SiTi (space group I-4m2) | PBE | V/N 16.0 Å³ per atom
NaHgH₃ (space group Pm-3m) | PBEsol | V/N 12.2 Å³ per atom